Simulation summary

r2SCAN run on LaRh2Zn3 (space group P6/mmm) finished: ρph(300 K) in the ab plane = 27.63 uOhm cm, phonon-induced electrical resistivity in the c direction at 300 K = 14.50 uOhm cm, electron-phonon coupling strength λ = 0.370, mean free path of electrons at 300 K = 6.595 nm
r2SCAN run on In2Pd (space group P4/mmm) finished: ρph(300 K) in the ab plane = 12.50 uOhm cm, phonon-induced electrical resistivity in the c direction at 300 K = 8.790 uOhm cm, electron-phonon coupling strength λ = 0.436, mean free path of electrons at 300 K = 10.39 nm
r2SCAN run on CuPt2Zr (space group I4/mmm), on the lattice of TiPt2Cu finished: ρph(300 K) in the ab plane = 11.43 uOhm cm, phonon-induced electrical resistivity in the c direction at 300 K = 4.315 uOhm cm, electron-phonon coupling strength λ = 0.159, mean free path of electrons at 300 K = 18.00 nm
r2SCAN run on C2Nb4SZn (space group P-6m2) finished: ρph(300 K) in the ab plane = 50.47 uOhm cm, phonon-induced electrical resistivity in the c direction at 300 K = 64.92 uOhm cm, electron-phonon coupling strength λ = 0.754, mean free path of electrons at 300 K = 2.949 nm